## LiVF4 (Cmmm), (100) surface, 9.6 Å film
r2SCAN meta-GGA results
density of states within about 0.2 eV of the Fermi level: 0.302 states/eV per atom
spin polarisation near the Fermi level: 100 %
largest spin moment on one atom: 2.044 μB

## Zr2AgIn (P4/mmm), (110) surface, 6.6 Å film
r2SCAN+rVV10 results
density of states within about 0.2 eV of the Fermi level: 0.891 states/eV per atom

## tetragonal Mn2AlSi(110) (P4/mmm, no. 123), film thickness 8.1 Å
DFT-LDA results
density of states within about 0.2 eV of the Fermi level: 0.657 states/eV per atom
spin polarisation near the Fermi level: -19.08 %
largest spin moment on one atom: 2.724 μB

## TiMo3Ga2C2 (P3m1)
r2SCAN+D3(BJ)-ATM results
density of states within about 0.2 eV of the Fermi level: 0.421 states/eV per atom